DFT results

When a nanosheet of Bi2BrICl4 is calculated with MS2 (remark: doubtful: it includes the strain energy of another functional's geometry), the enthalpy of mixing from the two-dimensional end members Bi2BrI5 and Bi2BrCl5 of the same structure type is 2.517 meV per atom.